{"compound": "Cu", "space_group": "Fm-3m", "system": "Cl-P complex formed by replacing two Cu atoms with one Cl and one P, 108-site supercell, 3.65 Å apart, on lattice sites 3.57 Å apart, sharing 4 host neighbours", "method": "r²SCAN", "shortest P-Cu interatomic distance [Å]": 2.51, "off-center displacement of P [Å]": 0.03}
{"compound": "non-crystalline InGaZnO4", "system": "In atom (with a share of the trapped electrons; neighbours O at 2.18, 2.27, 2.35 and 2.41 Å; nearest metal Zn at 2.74 Å; 1.62 Å from the defect) at an O vacancy (charge 0; the missing O was bonded to 1 In and 3 Zn; nearest metals In at 1.6 Å, Zn at 1.8 Å, Zn at 2.2 Å, Zn at 2.6 Å and In at 3.2 Å)", "method": "LAK ΔSCF on r2SCAN geometries", "remark": "not checked against measurements; a learned potential made the glass", "In 3d chemical shift in binding energy, referenced to the average of all In sites in the defect-free film [eV]": -0.37}
{"compound": "aqueous [Fe(C2H4NO2)(OH)(H2O)3]⁺", "system": "octahedral, sextet, ligand bound by 1 amine N and 1 carboxyl O; ligand, in any protonation state: glycinate", "method": "B3LYP-D4/C-PCM with no outer waters", "Fe–O(carboxyl) bond length [Å]": 2.023, "Fe–N(amine) bond length [Å]": 2.156, "Fe–OOH distance [Å]": 1.848, "r_min(Fe–O_water) [Å]": 2.115, "maximum Fe–O(water) bond length [Å]": 2.138}
{"compound": "Si(100)-(2×1), with one Cl on each dimer atom", "system": "surface Si atom (bonded to Cl and 2 Si, and to O of the adsorbate; 1.9 Å below the adsorbate-free surface's top heavy atom) beside reacted acetone (inserted into a surface Si-Si bond), coverage 0.85 per nm²", "method": "r2SCAN ΔSCF on r2SCAN+rVV10 geometries", "remark": "other products may be lower", "Si 2p3/2 BE (vs. E_vac of the adsorbate-free surface, one-point calibration to experiment) [eV]": 106.44, "ΔBE(Si 2p3/2) vs. the substrate peak [eV]": 1.51, "initial-state component of the Si 2p3/2 binding energy shift with respect to the substrate line [eV]": 0.94, "core-hole screening contribution to the Si 2p3/2 BE shift relative to the substrate signal [eV]": 0.57}